Simulation summary

Formula  Space group  System  Theory  Remark  Surface energy [J/m²]
CaSnS2  R-3m  (10-14) surface  r2SCAN+rVV10  -  0.40
monoclinic ZnCoP2S6  P2_1, #4  (100) slab  r2SCAN+rVV10  -  0.42
rhombohedral In4ZrS8  R3m, #160  (02-21) slab  r2SCAN+rVV10  may be polar  0.51
tetragonal LaAlN  P4/nmm, #129  (110) slab  r2SCAN+rVV10  -  0.79
monoclinic Cs3C14  C2/m, #12  (001) slab, alt. termination  r²SCAN  -  0.40
monoclinic CaBi2O4  C2/c, #15  (11-1) slab  r²SCAN  -  0.37
hexagonal NaY2S3  P6_3/mmc, #194  (0001) slab  r²SCAN  -  0.53
Be6PbGe5P12  P1  (1-10) surface  r²SCAN  may be polar  1.03
orthorhombic MgHf2N3  Pnma, #62  (010) slab  r²SCAN  -  1.53
orthorhombic MgCdTa4O12  Cmmm, #65  (110) slab  r²SCAN  -  1.13
Na6WSiS8  I-4  (001) surface  r²SCAN  -  0.27
Na3In2AlTe6  I-42d  (107) surface  r2SCAN+rVV10  -  0.42